| crystal | symmetry | theory | remark | result |
|---|---|---|---|---|
| hexagonal La(CO3)F | P-62m | r²SCAN | has imaginary modes | frequency of the most unstable phonon mode -38 cm^-1; maximum phonon frequency 1601 cm^-1; highest zone-centre LO frequency 1596 cm^-1 |
| monoclinic lanthanum magnesium manganese oxide La2MgMnO6 | C2/m | r2SCAN+U | has imaginary modes | frequency of the most unstable phonon mode -39 cm^-1; maximum phonon frequency 723 cm^-1 |
| monoclinic AgAs2O6 | C2/m | r²SCAN | has imaginary modes | frequency of the most unstable phonon mode -80 cm^-1 |
| Ba4Zr3TiO12 | P4/mmm | r²SCAN | has imaginary modes | frequency of the most unstable phonon mode -324 cm^-1; maximum phonon frequency 819 cm^-1; highest zone-centre LO frequency 730 cm^-1 |